DFT results

Crystal  System  Method  Remark  Result
SiF3 bound to the Si-terminated (210) face of HfSi (unit cell with b < c < a)  -  r2SCAN+rVV10//rev-vdW-DF2  the same calculation in rev-vdW-DF2 missed its lab check  ΔE_f (vs. HF(g), SiH4(g), H2(g)) -5.02 eV
reaction Cu(C2H5)* + H* → Cu* + C2H6* on Al/Cu-terminated η2-CuAl(001) (axes b < c < a)  -  r2SCAN+rVV10//rev-vdW-DF2  this method puts whole depositions too far uphill  energy of reaction with all species adsorbed separately 0.28 eV
pristine Ru(0001)  ordered monolayer of the carboxylic acid C12H22O2 (R-COOH → RCOO* + ½ H2, R = undec-10-enyl), 4.54 molecules per nm², 2 per cell  BEEF-vdW on rev-vdW-DF2 geometries  not checked against measurements  energy of reaction per attached molecule starting from the unfunctionalised substrate and the gas (negative if downhill) -1.62 eV; WF of the uncoated surface 5.23 eV
clean (10-10) facet of AlN  ordered monolayer of the thiol C4H10S (R-SH → RS* + H*, R = butyl, H* on a surface anion), 2.59 molecules per nm², 2 per cell  rev-vdW-DF2  this kind of calculation missed its lab check; such tilts were far too large  average cant angle of the tails, measured from the surface normal 53 degrees